Computed values

Formula, Case, Functional, Remark, "ΔEB(Zn 1s, initial state) with respect to the pristine-film Zn average [eV]", Change in the atom's initial-state Zn 1s binding energy on introducing the defect [eV]
amorphous GaZnO_x (Ga/Zn = 1/5), "Zn atom (bonded to 4 O; 3.87 Å from the defect) at an O vacancy (charge 0; the missing O was bonded to 1 Ga and 3 Zn; nearest metals Zn at 1.4 Å, Zn at 1.8 Å, Zn at 1.9 Å, Ga at 3.0 Å and Zn at 3.4 Å)", r2SCAN, not checked against measurements; a learned potential made the glass; includes a lasting rearrangement of the glass; with the core hole its sign may differ, -0.59, 0.03
amorphous GaZnO_x (Ga/Zn = 1/1), "Zn atom (bonded to 5 O; 3.96 Å from the defect) at an O vacancy (charge 0; the missing O was bonded to 1 Ga and 3 Zn; nearest metals Zn at 1.5 Å, Zn at 1.6 Å, Zn at 1.9 Å, Ga at 1.9 Å and Zn at 3.7 Å)", r2SCAN, not checked against measurements; a learned potential made the glass; with the core hole its sign may differ, -0.18, 0.05
amorphous Ga-Zn oxide (Ga:Zn = 1:2), "Zn atom (bonded to 3 O; to 4 O without the defect; 2.07 Å from the defect) at an O vacancy (charge 0; the missing O was bonded to 1 Ga and 2 Zn; nearest metals Ga at 1.5 Å, Zn at 1.5 Å, Zn at 2.1 Å, Ga at 3.2 Å and Zn at 3.4 Å)", r2SCAN, not checked against measurements; a learned potential made the glass; with the core hole its sign may differ, 1.01, 0.84
a-In–Ga–Zn–O with cation ratio In:Ga:Zn = 1:3:6, "Zn atom (bonded to 4 O; 3.08 Å from the defect) at an O vacancy with one H 2.3 Å away (charge -1; as H on metal; the missing O was bonded to 1 Ga and 3 Zn; the metals nearest to the vacant site are Ga at 1.5 Å, Zn at 1.7 Å, Zn at 1.7 Å, Zn at 2.6 Å and In at 3.4 Å)", r2SCAN, "not checked against measurements; a learned potential made the glass; metals trap two of the electrons, and in HSE06 such forms are almost never as stable as charge +1; without the cell's charged background, about 0.2 eV higher per unit of positive charge; with the core hole its sign may differ", -0.09, 0.00
amorphous InZnO_x (In/Zn = 1/1), "Zn atom (bonded to 4 O; 3.50 Å from the defect) at interstitial H (charge -1; as H on metal; nearest metals Zn at 1.6 Å, Zn at 1.7 Å, In at 3.3 Å, Zn at 3.5 Å and In at 3.6 Å)", r2SCAN, "not checked against measurements; a learned potential made the glass; usually not the lowest form at this charge; without the cell's charged background, about 0.2 eV higher per unit of positive charge; with the core hole its sign may differ", -0.12, -0.17
a-In–Ga–Zn–O with cation ratio In:Ga:Zn = 3:2:1, "Zn atom (bonded to 4 O; 2.67 Å from the defect) at interstitial H (charge +1; as a hydroxyl; nearest metals In at 2.3 Å, In at 2.5 Å, In at 2.6 Å, Zn at 2.7 Å and In at 2.8 Å)", r2SCAN, "not checked against measurements; a learned potential made the glass; without the cell's charged background, about 0.2 eV higher per unit of positive charge; with the core hole its sign may differ", 0.29, 0.07
a-In–Ga–Zn–O with cation ratio In:Ga:Zn = 2:1:3, "Zn atom (bonded to 4 O; 2.91 Å from the defect) at interstitial H (charge -1; as a hydroxyl; nearest metals Zn at 2.3 Å, Zn at 2.4 Å, Ga at 2.7 Å, Zn at 2.9 Å and Ga at 3.0 Å)", r2SCAN, "not checked against measurements; a learned potential made the glass; it may ionize in a larger cell; metals trap two of the electrons, and in HSE06 such forms are almost never as stable as charge +1; without the cell's charged background, about 0.2 eV higher per unit of positive charge; with the core hole its sign may differ", -0.51, -0.09
amorphous In-Zn oxide (In:Zn = 1:5), "Zn atom (bonded to 5 O; 3.22 Å from the defect) at interstitial H (charge +1; as a hydroxyl; nearest metals In at 2.5 Å, Zn at 2.5 Å, Zn at 2.6 Å, Zn at 2.8 Å and Zn at 2.8 Å)", r2SCAN, "not checked against measurements; a learned potential made the glass; includes a lasting rearrangement of the glass; without the cell's charged background, about 0.2 eV higher per unit of positive charge; with the core hole its sign may differ", -0.06, -0.12
amorphous InZnO_x (In/Zn = 1/3), "Zn atom (bonded to 3 O; 3.34 Å from the defect) at interstitial H (charge +1; as a hydroxyl; nearest metals Zn at 2.4 Å, Zn at 2.4 Å, Zn at 2.6 Å, In at 2.6 Å and In at 2.9 Å)", r2SCAN, "not checked against measurements; a learned potential made the glass; without the cell's charged background, about 0.2 eV higher per unit of positive charge; with the core hole its sign may differ", 0.34, 0.07
a-In–Ga–Zn–O with cation ratio In:Ga:Zn = 1:1:4, "Zn atom (bonded to 4 O; 2.09 Å from the defect) at an O vacancy (charge +2; the missing O was bonded to 1 Ga and 2 Zn; nearest metals Zn at 2.1 Å, Zn at 2.3 Å, Ga at 2.9 Å, Zn at 3.1 Å and Zn at 3.2 Å)", r2SCAN, "not checked against measurements; a learned potential made the glass; without the cell's charged background, about 0.2 eV higher per unit of positive charge; with the core hole its sign may differ", 0.35, 0.43
amorphous InZnO_x (In/Zn = 1/2), "Zn atom (bonded to 4 O; to 5 O without the defect; 3.84 Å from the defect) at an O vacancy (charge +2; the missing O was bonded to 2 In and 2 Zn; nearest metals Zn at 1.7 Å, In at 2.2 Å, In at 2.3 Å, Zn at 2.9 Å and Zn at 3.2 Å)", r2SCAN, "not checked against measurements; a learned potential made the glass; without the cell's charged background, about 0.2 eV higher per unit of positive charge; with the core hole its sign may differ", 0.09, 0.27